Within B3LYP-D4/C-PCM, the first transition state in the aqueous cleavage of the In-N bond of In(NH2)2(NH3)-NHIn(NH2)2(NH3) (a cluster model of InN) by H2O2 (keeping its O-O bond) (3 further explicit waters, etchant at 1 mol/L, a path on which the metal first binds the new group; at this point: In-O forms) is found to have a In-N distance (bond to the leaving group) of 2.174 Å, a magnitude of the imaginary frequency of 99 cm-1, a In-O distance (forming bond) of 2.876 Å and an angle between the forming bond and the bond to the leaving group of 76 degrees.